DFT results

Task: estimate the transition-state theory on HSE06-D3(BJ)//r2SCAN+rVV10 result for the reaction O-H* + MoCl5 → O-MoCl4* + HCl at a full inhibitor layer of phenol (bound by phenol + OH* → C6H5O* + H2O; 3.6 per nm²) on amorphous Al2O3 with 7.2 OH per nm² (1.11 nm² cell, gas at 10 Pa) (remark: not checked against measurements; from a constrained structure, not a true saddle; its electronic state is in doubt; one patch of a glass that a learned potential made; the slab has a lower form; with estimated vibrations).
Answer: log10 of the rate constant of the reaction from the adsorbed state in s⁻¹ (400 °C) -8.1